First-principles data

[r2SCAN with semicore states] amorphous In-Ga-Zn oxide (In:Ga:Zn = 1:1:2), Zn atom (bonded to 4 O at 1.91 to 2.09 Å), defect-free, quenched sample 4 (remark: such values missed their lab check; a learned potential made the glass): C_Q(⁶⁷Zn) = 27.8 MHz
[DFT-r2SCAN] Cl substituting for Ru at the RuAl(110)/Ti-terminated TiN(111) coincidence interface, Ru replaced by a solute atom 1.0 Å from the interface, coverage one solute per 1.64 nm², 13 and 21 surface cells matched, relative rotation 11.3°, TiN strained 1.7% and -1.2% (remark: not checked against measurements; an idealized interface, with no sites tried inside the TiN): segregation energy relative to a substitutional site in bulk RuAl (negative = favorable segregation) = -1.12 eV